Computed values

VFe4Ga (space group #65) by r2SCAN -> saturation magnetisation μ_0M_s 1.30 T, spin polarization P at the Fermi energy -12 %
ScCoZn (space group #74) by r2SCAN -> saturation magnetisation μ_0M_s 0.30 T, spin polarization P at the Fermi energy -19 %
CoAlAm3S7 (space group #173) by r2SCAN -> saturation magnetisation μ_0M_s 0.86 T, spin polarization P at the Fermi energy 100 %
Ba2CuMgV2F14 (space group #15) by r2SCAN+U -> saturation magnetisation μ_0M_s 0.13 T